First-principles data

When TiSiC2 [R3m, No. 160] (+2% biaxial strain in the (0001) plane, other dimensions held) is calculated with DFT-PBEsol, the average in-plane normal stress (+ tensile, − compressive) is 8.466 GPa.
We ran PBE+D3(BJ) on GaBNAs [P-6m2, No. 187] (-0.5% biaxial strain in the (0001) plane) (remark: doubtful) and found that its average in-plane normal stress (+ tensile, − compressive) is -2.806 GPa.
When zinc-blende ZnS [F-43m, No. 216] (-3% biaxial strain in the (001) plane, other dimensions held) is calculated with DFT-PBEsol (remark: doubtful), the average in-plane normal stress (+ tensile, − compressive) is -6.144 GPa.
We ran DFT-PBEsol on zinc-blende ZnO (-3% biaxial strain in the (111) plane, other dimensions held) and found that its average in-plane normal stress (+ tensile, − compressive) is -11.11 GPa.